Calculated properties

* silicon adatom on γ-phase TiAl(110) with Al as the outermost layer: r2SCAN+rVV10//rev-vdW-DF2 (remark: the same calculation in rev-vdW-DF2 missed its lab check; the slab's lower magnetic state isn't used) formation energy (against SiH4(g) and H2(g)) -0.16 eV
* bare, unpassivated NiSi(010) (space group No. 62, Pnma setting, b shortest), Cl atom (bonded to B) of intact adsorbed BCl3, adsorbed at an areal density of 0.89/nm²: RPBE ΔSCF on r2SCAN+rVV10 geometries (remark: its lab check passed, but had no case like this; the thin slab distorts; the surface is metastable, as it has a lower form; at best metastable, as a reacted form is lower) core-level Cl 2p3/2 binding energy (from the Fermi level, calibrated to one measured line) 199.29 eV
* α-cristobalite SiO2(101) slab with 4.9 Si-H terminations per nm² of surface, reaction Si-H* + MoOCl4 → Si-(MoOCl4·H)*, surface cell area 1.63 nm²: ωB97M-V//r2SCAN+rVV10 (remark: r2SCAN+rVV10 missed its lab check on barriers) activation barrier (from the adsorbed state) 1.53 eV, transition-state energy (relative to the separated reactants) 0.97 eV
* zinc-blende GaP [F-43m], vacancy of P, in its lowest form at each charge: DD-r2SCAN (remark: not checked against measurements) lowest principal value of the elastic dipole (positive if it expands the crystal) (charge +1, Fermi level at the valence band top) -7.5 eV, middle principal value of the elastic dipole (positive if it expands the crystal) (charge +1, Fermi level at the valence band top) -2.4 eV, highest principal value of the elastic dipole (positive if it expands the crystal) (charge +1, Fermi level at the valence band top) -0.7 eV
* a-HfO2 (6.7 OH/nm²), reaction O-H* + Hf(MeCp)2Me(OMe) → O-Hf(MeCp)2Me* + MeOH (Hf(MeCp)2Me(OMe) = methoxo(methyl)bis(methylcyclopentadienyl)hafnium) at a full inhibitor layer of aniline (bound by aniline + OH* → C6H6N* + H2O; 4.2 per nm²), less one molecule per cell,, surface cell area 1.19 nm²: ωB97M-V//r2SCAN+rVV10 (remark: not checked against measurements; a surface atom is drawn up, over an unknown barrier; an unconfirmed saddle; one patch of a glass that a learned potential made) transition-state energy (relative to the separated reactants) 1.00 eV, activation barrier (from the adsorbed state) 2.11 eV, shift of the transition-state energy by the inhibitor (inhibited less uninhibited surface, each at its best site) 1.74 eV
* two-atom system of uncharged Tc and La in free space, lowest electronic state found, classical scattering, repulsive part of the potential, vs. center-of-mass energy: scalar-relativistic MP2 (remark: not checked against measurements; far from CCSD(T), as second order isn't enough) momentum-transfer cross section (at 100 eV) 5.02 Å², momentum-transfer cross section (at 300 eV) 3.42 Å²
* fcc Ir [Fm-3m], C migration by the interstitial mechanism, path: the lowest for long-range travel: DFT (r2SCAN) (remark: the same calculation in PBEsol missed its lab check) lowest principal value of the saddle's elastic dipole less the ground state's orientation average (positive if it expands the crystal) -7.0 eV, middle principal value of the saddle's elastic dipole less the ground state's orientation average (positive if it expands the crystal) 13.1 eV, highest principal value of the saddle's elastic dipole less the ground state's orientation average (positive if it expands the crystal) 13.1 eV
* amorphous SiBCN network in which 8% of the atoms are hydrogen (simulation cell Si28B24N54C8H10), reaction B-C + H2 → B-H + H-C of one molecule with one B-C bond, at one 1.55 Å bond taken as typical, where the attacked boron bonds to 2 N and 1 C and the departing carbon to 2 B and 2 Si, making angles of 99°, 111° and 118° with the bond: PBE0-D3(BJ) on r2SCAN+rVV10 geometries (remark: barely checked against measurements; the glass is a bond-switching model; other bonds change too; this glass's gap and easiest reactions may be those of defects; probably about 0.2 eV too low, to judge by coupled cluster on molecules) transition-state energy (relative to the free gas and the empty glass) 1.98 eV, activation barrier (from the molecule's lowest state beside the bond) 2.14 eV
* gas-phase protolysis SiH3N(CH3)2 + CH3OH → SiH2(N(CH3)2)(OCH3) + H2: transition-state theory with Eckart tunneling on PW6B95-D3(BJ)//ωB97X-D3(BJ) (remark: the same calculation in ωB97M-V missed its lab check on rates) log10 of the rate constant in cm³ molecule⁻¹ s⁻¹ (100 °C, high-pressure limit) -30.2, log10 of the rate constant in cm³ molecule⁻¹ s⁻¹ (200 °C, high-pressure limit) -27.0, log10 of the rate constant in cm³ molecule⁻¹ s⁻¹ (300 °C, high-pressure limit) -24.9, log10 of the rate constant in cm³ molecule⁻¹ s⁻¹ (400 °C, high-pressure limit) -23.4
* the second transition state in the aqueous cleavage of the Si-N bond of Si(NHSiH3)3-NH2 (a cluster model of silicon nitride) by HF with HCl, 3 further explicit waters, etchant at 1 mol/L, its parts already together, associative path; at this point: H transfer: ωB97M-V/SMD//B3LYP-D4 Si-N Wiberg bond order (bond to the leaving group) 0.45, intrinsic atomic orbital charge on the central Si 1.75 e, intrinsic atomic orbital charge on the leaving N -0.77 e
* α-AlF3(01-12) with one added AlF3 unit, reaction Al* + F* + SiBr4(g) → AlBr* + SiFBr3(g) at the added Al atom (originally bonded to 5 F), 1.92 nm² cell: rev-vdW-DF2//r2SCAN+rVV10 (remark: not checked against measurements) reaction energy of the ligand's uptake -0.12 eV
* CHCHCHCHCC* → CCHCHCHCC* + H* on Cu(111): harmonic transition-state theory on RPBE//rev-vdW-DF2 log10 of the forward rate constant in s⁻¹ (200 °C) 6.0, log10 of the forward rate constant in s⁻¹ (300 °C) 7.2, log10 of the forward rate constant in s⁻¹ (400 °C) 8.1, log10 of the backward rate constant in s⁻¹ (300 °C, per site at unit coverages) 7.4
* reaction Mo(PhEt)2* → Mo(cyclo[C(CHCH3)CHCHCHCHCH])(PhEt)* + H* on Mo(110) precovered with 9.1 NH per nm², 1.75 nm² cell, PhEt: ethylbenzene: harmonic transition-state theory on optB88-vdW//rev-vdW-DF2 (remark: the same calculation in rev-vdW-DF2 missed its lab check on clean surfaces' barriers; the layer rearranges into a higher form than its reference, and a lower one may exist; any barrier to entering the layer is left out; may be too fast, as any rise to the separated fragments isn't counted) log10 of the reaction probability per collision from the gas (300 °C, if the layer doesn't block it) -2.1
* normal Zn-O bond near the interface of a-HfO2 on a-InGa3Zn2O8, 0.3 Å into the amorphous HfO2 from interface 1, total charge 0, reaction: Zn-O + H2O → Zn-OH + H-O: hybrid DFT (HSE06) (remark: one path at one site in one model; an end point may not be fully relaxed; the path dips below its end; not checked against measurements) reverse barrier 0.67 eV, reaction energy (final less initial state) 0.46 eV
* monoclinic Ga2O3, Bi_Ga defect, charge 0, on the Ga site with 6 O at 1.94 to 2.07 Å, atom: Bi with 6 O at 2.22 to 2.37 Å, part of the defect: r2SCAN ΔSCF (remark: such values missed their lab check, which had only other elements; the frozen core may make Bi's shifts too large; less sure, as charge may have moved towards the hole) core-level Bi 4f binding-energy shift (relative to Bi on Ga's site at charge +2) -2.02 eV, final-state (screening) part of the Bi 4f shift (relative to Bi on Ga's site at charge +2) 0.21 eV
* rhombohedral Pb2ZrTiO6 [R3m], H_O defect, 9b site, 1 Ti and 1 Zr neighbors at an average distance of 2.05 Å: r2SCAN with HSE06 band edges + a polaron self-interaction correction (remark: a charge may not be stable; such peaks were too low in GaN; this method missed its lab check on levels) emission peak if radiative (hole capture at charge 0) 2.36 eV